First-principles data

[CCSD(T) embedded in RPA+] BaO, O migration by the vacancy mechanism, rock-salt, charge +2 (remark: not checked against measurements): migration barrier (one hop, over the shortest distance, 3.92 Å) = 1.09 eV